Calculated properties

compound  space group  case  functional  result
cubic Rb3Bi  -  +0.75% uniaxial deformation along [111]  HSEsol  calculated smallest direct gap 0.580 eV
MgZn2S2Se  P3m1, No. 156  under 3 GPa  DFT-PBE  a-axis lattice constant 3.915 Å; unit-cell parameter c 9.614 Å; crystal density 3.880 g cm⁻³; mean NN distance 2.356 Å; shortest Se–X distance (X in the first shell) 2.426 Å; maximum first-shell bond length around selenium 2.552 Å